First-principles data

Crystal, Case, Theory, Remark, Result
the aqueous cleavage of the Si-Si bond of Si(SiH3)2(OH)-SiH3 (a cluster model of silicon) by OH⁻, "2 further explicit waters, etchant at 1 mol/L, associative path", DLPNO-CCSD(T)/CBS//B3LYP-D4 plus ωB97M-V/SMD solvation, this method missed its lab check, "effective activation Gibbs energy at 25 °C (maximum rise above the lowest preceding minimum, reactants included) 64.0 kJ mol⁻¹; common logarithm of the transition-state theory (TST) rate per bond per second in 1 molar etchant at 25 °C 1.6"
cleavage of the Si–N bond in the cluster model Si(OSiH3)(NH2)2–NHSiH3 of silicon oxynitride by OH⁻ and N(CH3)4⁺ in water, "3 further explicit waters, etchant at 1 mol/L, its parts already together, associative path", LC-ωPBE-D3(BJ)/SMD//B3LYP-D4, "this method missed its lab check; probably overstates the barrier, as another protonated group would leave first; ωB97M-V's Si-N barriers are far below those from measured etch rates", "overall free-energy barrier ΔG‡ (25 °C, largest climb from the reactants or any earlier minimum, even an off-pathway one) 62.3 kJ mol⁻¹; decadic logarithm of the Eyring–Polanyi rate per bond in s⁻¹ at 25 °C with the pre-formed etchant complex at 1 mol dm⁻³ 1.9"
Ge–Si bond oxidation in Ge(SiH3)(OH)2-SiH3 (SiGe model cluster) by aqueous HO2⁻, "1 further explicit water, etchant at 1 mol/L, a second alternative to the lowest path found, multistep oxidation", DLPNO-CCSD(T)/CBS//B3LYP-D4 plus ωB97M-V/SMD solvation, "this method missed its lab check; rough, as a constrained structure stands in for a saddle; with so few waters the barrier may be far off; ωB97M-V's barriers for Ge and SiGe are far above those from measured etch rates", "effective activation Gibbs energy at 25 °C (maximum rise above the lowest preceding minimum, reactants included) 32.5 kJ mol⁻¹"
aqueous cleavage of the Si-N bond of Si(OSiH3)2(NH2)-NHSiH3 (a cluster model of silicon oxynitride) by HO2⁻ (keeping its O-O bond), "3 further explicit waters, etchant at 1 mol/L, associative path", r2SCAN-D4/SMD//B3LYP-D4, "this method missed its lab check; probably overstates the barrier, as another protonated group would leave first; ωB97M-V's Si-N barriers are far below those from measured etch rates", "overall free-energy barrier ΔG‡ (25 °C, largest climb from the reactants or any earlier minimum, even an off-pathway one) 42.3 kJ mol⁻¹; common logarithm of the transition-state theory (TST) rate per bond per second in 1 molar etchant at 25 °C 5.4"